First-principles data

According to r2SCAN meta-GGA, Ag5Ca6Cu [Cmmm] has a reflectivity (450 nm) of 47 %, a reflectivity (550 nm) of 67 %, a reflectivity (633 nm) of 69 % and a reflectivity (650 nm) of 67 %. At the r2SCAN meta-GGA level, B2CuNi6 [Immm] shows a reflectivity (450 nm) of 59 %, a reflectivity (550 nm) of 61 %, a reflectivity (633 nm) of 64 % and a reflectivity (650 nm) of 64 %. At the r2SCAN meta-GGA level, AuGeLa [P-6m2] shows a reflectivity (450 nm) of 40 %, a reflectivity (550 nm) of 42 %, a reflectivity (633 nm) of 38 % and a reflectivity (650 nm) of 38 %. According to r2SCAN meta-GGA, Ca2HfP3Pt7 [I-4m2] has a reflectivity (450 nm) of 47 %, a reflectivity (550 nm) of 49 %, a reflectivity (633 nm) of 52 % and a reflectivity (650 nm) of 53 %.